Calculated properties

r2SCAN+rVV10 with HSE06 band edges gives substitutional lithium on the strontium site in CaSe₂Sr (space group #129) (at the allowed chemical potentials that minimize its formation energy) (remark: further charges may be stable) a formation energy with Fermi level at valence band top (charge +1) of 1.83 eV, a formation energy with Fermi level at valence band top (charge 0) of 1.18 eV and a formation energy with Fermi level at valence band top (charge -1) of 1.62 eV.
r2SCAN with HSE06 band edges gives the antimony self-interstitial in barium antimonate (BaSb₂O₆) (space group #162) (remark: further charges may be stable) a zero phonon line (hole capture at charge +2) of 3.00 eV, a relaxation energy (hole capture at charge +2) of 1.20 eV, a mean phonon energy (hole capture at charge +2) of 47 meV, a lower bound on the Huang Rhys factor (hole capture at charge +2) of 25.7, a classical barrier to nonradiative capture (hole capture at charge +2) of 0.67 eV and an emission peak if radiative (hole capture at charge +2) of 1.79 eV.